Crystal, Space group, Method, Result
NiPdPt2, P4/mmm, r2SCAN, number of 3d electrons per nickel atom in filled states 8.7; occupied Ni 3d band centre relative to E_F -2.34 eV; number of 4d electrons per palladium atom in filled states 9.3; occupied Pd 4d band centre relative to E_F -2.70 eV; number of 5d electrons per platinum atom in filled states 9.0; occupied Pt 5d band centre relative to E_F -3.40 eV
BiPCl, C2/m, r²SCAN+rVV10, number of 6s electrons per bismuth atom in filled states 1.9; centroid of the occupied Bi 6s PDOS (E_VBM = 0) -10.60 eV; number of 6p electrons per bismuth atom in filled states 2.3; number of 3p electrons per phosphorus atom in filled states 3.6; number of 3p electrons per chlorine atom in filled states 5.5; centroid of the occupied Cl 3p PDOS (E_VBM = 0) -3.44 eV
Sn3Pd4ScLa2, P-4m2, r2SCAN, number of 5d electrons per lanthanum atom in filled states 2.0; occupied La 5d band centre relative to E_F -2.00 eV; number of 4f electrons per lanthanum atom in filled states 0.1; occupied La 4f band centre relative to E_F -1.73 eV; number of 3d electrons per scandium atom in filled states 1.7; occupied Sc 3d band centre relative to E_F -2.07 eV
Mg3In2Sn2, C2/m, r2SCAN, number of 5p electrons per tin atom in filled states 3.4; occupied Sn 5p band centre relative to E_F -2.34 eV
TcAg3I2Cl6, C2/m, r²SCAN+rVV10, number of 3p electrons per chlorine atom in filled states 5.4; occupied Cl 3p band centre relative to E_F -3.22 eV
C14H12O3, P-1, r²SCAN+rVV10, number of 2p electrons per carbon atom in filled states 2.8; centroid of the occupied C 2p PDOS (E_VBM = 0) -4.64 eV; number of 1s electrons per hydrogen atom in filled states 0.7; centroid of the occupied H 1s PDOS (E_VBM = 0) -5.43 eV; number of 2p electrons per oxygen atom in filled states 4.5; centroid of the occupied O 2p PDOS (E_VBM = 0) -4.37 eV
Ti2Pu2O5S2, I4/mmm, r2SCAN, number of 6d electrons per plutonium atom in filled states 1.4; occupied Pu 6d band centre relative to E_F -4.48 eV; number of 5f electrons per plutonium atom in filled states 5.2; occupied Pu 5f band centre relative to E_F -1.14 eV; number of 3d electrons per titanium atom in filled states 2.0; occupied Ti 3d band centre relative to E_F -5.85 eV
TaIrO4, I41md, r2SCAN, number of 5d electrons per iridium atom in filled states 7.0; centroid of the occupied Ir 5d PDOS (E_VBM = 0) -3.15 eV; number of 5d electrons per tantalum atom in filled states 2.4; centroid of the occupied Ta 5d PDOS (E_VBM = 0) -6.09 eV; number of 2p electrons per oxygen atom in filled states 4.9; centroid of the occupied O 2p PDOS (E_VBM = 0) -5.49 eV